crystal, symmetry, case, method, remark, result, experiment
In6AlP5As2, R3m, -1.5% biaxial strain in the (0001) plane, PET-OMat-S (machine-learned potential), -, energy difference ΔE with respect to the unstrained lattice 4.754 meV per atom; mean biaxial stress (tension positive) -1.946 GPa, -
BiFeTe3, Pm-3m, -, GGA-PBE, doubtful, magnetic moment per atom 0.53 μ_B/atom, -
SnGe2SiO8, P3, -, GGA-PBEsol, -, calculated lowest direct bandgap 2.937 eV, -
GeSSe, -, "isolated sheet, ε_biax = +3% in plane", LDA, doubtful, E_vac − E_VBM 6.40 eV, -
tetragonal HfNbCN, P4/mmm, ε_biax = +1.5% in the (001) plane, GGA-PBE, -, N(E) within ~0.2 eV of EF 0.370 states/eV per atom; avg. Fermi velocity vF 7.707 10⁵ m/s; energy difference ΔE with respect to the unstrained lattice 9.998 meV per atom; mean biaxial stress (tension positive) 9.336 GPa, -
MnFe2Co2Ni7, Pmmm, -2% biaxial strain in the (001) plane, GGA-PBE, -, mean atomic volume 11.0 A^3/atom, -
rhombohedral InGaPSb, R3m, ε_biax = +1.5% in the (0001) plane, PBE+D3(BJ), -, energy difference ΔE with respect to the unstrained lattice 4.631 meV per atom; mean biaxial stress (tension positive) 1.759 GPa, -
wurtzite AlN, P63mc, -, PW91, -, calculated band gap 4.07 eV, "band gap = 6.2 eV (2H, 300 K)"
tetragonal SrPbTi₂O₆, I4̄2m, at p = 16 GPa, LAK, -, calculated band gap 2.34 eV, Pb0.5Sr0.5TiO3 (alloy): optical gap = 3.55 eV (film)
ZrSn₃S₈, -, "isolated sheet, uniaxial strain of +1.5% in the sheet plane, transverse to the shortest primitive vector, no Poisson relaxation", r²SCAN, -, conduction band minimum below the vacuum level 5.95 eV, -
SiGe, I-4m2, -, GGA-PBE, doubtful: it includes the strain energy of another functional's geometry, formation energy 0.33 eV per atom, -
orthorhombic ZrTi₄N₅, Immm, at p = 6 GPa, GGA-PBEsol, -, a 3.002 angstrom; unit-cell edge length b 4.266 angstrom; lattice parameter c 15.06 angstrom; density 6.072 g/cm³; average nearest-neighbor distance 2.095 angstrom; shortest Ti–neighbor distance in the first coordination shell 2.080 angstrom, -
orthorhombic SrCdNi₄O₈, Imm2, -, PBE+U, -, max. atomic spin moment ms 1.990 μ_B, -
hexagonal WReSe₄, P6̄m2, at p = 3 GPa, LDA, -, N(E) within ~0.2 eV of EF 0.506 states/eV per atom; max. atomic spin moment ms 0.000 μ_B, -
orthorhombic GeSi₂O₆, C222, -, GGA-PBE, -, mean atomic volume 14.8 A^3/atom, -
ZrSiC2, P63mc, -1% biaxial strain in the (0001) plane, revPBE, -, me* 0.46 m_0, -